Calculated properties

1. methyl-functionalized amorphous SiO2 (model of SiOCH) with 2.8 Si-CH3/nm² and 1.4 OH/nm², (1-ethyl-1,4-cyclohexadiene)(ethylbenzene)ruthenium adsorbed on a full inhibitor layer of acetic acid (bound by AcOH + OH* → C2H3O2* + H2O; 0.7 per nm²), cell footprint 1.45 nm²: transition-state theory on r2SCAN+rVV10 (remark: not checked against measurements; crowded by its periodic images; one patch of a glass that a learned potential made; the slab may have a lower form; with estimated vibrations) Arrhenius activation energy Ea,des for desorption of the intact molecule, T = 250 °C 0.67 eV, log10 of the prefactor of molecular desorption in s⁻¹ at 250 °C 19.1, common logarithm of k_des in s⁻¹ for the molecularly adsorbed species leaving intact at 150 °C 11.0, common logarithm of k_des in s⁻¹ for the molecularly adsorbed species leaving intact at 250 °C 12.6
2. bare ruthenium(0001), (benzene)(1,3-cyclohexadiene)ruthenium adsorbed on a full inhibitor layer of bis(dimethylamino)dimethylsilane (bound by SiMe2(NMe2)2 → SiC6H17N2* + ½ H2; 1.9 per nm²), less one molecule per cell,, cell footprint 1.57 nm²: transition-state theory on rev-vdW-DF2//r2SCAN+rVV10 (remark: not checked against measurements; with estimated vibrations) Arrhenius activation energy Ea,des for desorption of the intact molecule, T = 250 °C 1.78 eV, common logarithm of k_des in s⁻¹ for the molecularly adsorbed species leaving intact at 150 °C -3.1, common logarithm of k_des in s⁻¹ for the molecularly adsorbed species leaving intact at 250 °C 1.0, common logarithm of k_des in s⁻¹ for the molecularly adsorbed species leaving intact at 350 °C 3.7
3. bare tungsten(110), (cyclopentadienyl)tris(dimethylamido)zirconium adsorbed, cell footprint 1.13 nm²: transition-state theory on optB88-vdW//r2SCAN+rVV10 (remark: not checked against measurements; crowded by its periodic images; the adsorbed molecule has a nearly broken bond) Arrhenius activation energy Ea,des for desorption of the intact molecule, T = 250 °C 3.47 eV, common logarithm of k_des in s⁻¹ for the molecularly adsorbed species leaving intact at 150 °C -19.4, common logarithm of k_des in s⁻¹ for the molecularly adsorbed species leaving intact at 250 °C -11.5, common logarithm of k_des in s⁻¹ for the molecularly adsorbed species leaving intact at 350 °C -6.2, common logarithm of k_des in s⁻¹ for the molecularly adsorbed species leaving intact at 450 °C -2.3
4. amorphous Si3N4 with 4.3 NH2 and 4.3 NH per 100 Å² of surface, bis(cyclopentadienyl)ruthenium adsorbed on a full inhibitor layer of acetic acid (bound by AcOH + NH2* → C2H3O2* + NH3; 4.3 per nm²), cell footprint 1.16 nm²: transition-state theory on rev-vdW-DF2//r2SCAN+rVV10 (remark: not checked against measurements; one patch of a glass that a learned potential made; the slab has a lower form; with estimated vibrations) Arrhenius activation energy Ea,des for desorption of the intact molecule, T = 250 °C 0.56 eV, common logarithm of k_des in s⁻¹ for the molecularly adsorbed species leaving intact at 150 °C 9.6, common logarithm of k_des in s⁻¹ for the molecularly adsorbed species leaving intact at 250 °C 10.9, common logarithm of k_des in s⁻¹ for the molecularly adsorbed species leaving intact at 350 °C 11.8
5. amorphous HfO2 surface with an OH density of 6.7 nm⁻², bis(ethylcyclopentadienyl)ruthenium adsorbed on a full inhibitor layer of (dimethylamino)trimethylsilane (bound by SiMe3(NMe2) + H* → SiC3H9* + C2H7N; 2.5 per nm²), cell footprint 1.19 nm²: transition-state theory on optB88-vdW//r2SCAN+rVV10 (remark: not checked against measurements; one patch of a glass that a learned potential made; with estimated vibrations) Arrhenius activation energy Ea,des for desorption of the intact molecule, T = 250 °C 1.05 eV, common logarithm of k_des in s⁻¹ for the molecularly adsorbed species leaving intact at 150 °C 5.7, common logarithm of k_des in s⁻¹ for the molecularly adsorbed species leaving intact at 250 °C 8.1, common logarithm of k_des in s⁻¹ for the molecularly adsorbed species leaving intact at 350 °C 9.7
6. amorphous Al2O3 surface with an OH density of 7.2 nm⁻², Mo(CO)6 adsorbed on a full inhibitor layer of trichloro(propyl)silane (bound by Si(nPr)Cl3 + H* → SiC3H7Cl2* + HCl; 2.7 per nm²), cell footprint 1.11 nm²: transition-state theory on optB88-vdW//r2SCAN+rVV10 (remark: not checked against measurements; one patch of a glass that a learned potential made; the slab has a lower form; with estimated vibrations) Arrhenius activation energy Ea,des for desorption of the intact molecule, T = 250 °C 0.85 eV, common logarithm of k_des in s⁻¹ for the molecularly adsorbed species leaving intact at 150 °C 6.3, common logarithm of k_des in s⁻¹ for the molecularly adsorbed species leaving intact at 250 °C 8.3, common logarithm of k_des in s⁻¹ for the molecularly adsorbed species leaving intact at 350 °C 9.6